Simulation summary

crystal & space group & case & theory & E$_{vac}$ − E$_{CBM}$ [eV] & lab value \\
\hline
rhombohedral lithium niobate (11$\bar{2}$0) & No. 161 & 7.8 Å thick layer & HSE06@PBE & 3.45 & LiNbO3 (R3c): electron affinity = 1.5 eV \\
monoclinic SnGeSb$_{4}$Te$_{8}$ & No. 10 & atomically thin sheet, number of layers: 1 & LDA & 4.23 & - \\
cubic zirconium nitride fluoride (110) & No. 216 & 9.1 Å thick layer & PBEsol & 2.02 & - \\
monoclinic Al$_{4}$PAs$_{3}$ (010) & No. 8 & 4.0 Å thick layer & HSE06@PBE & 3.44 & - \\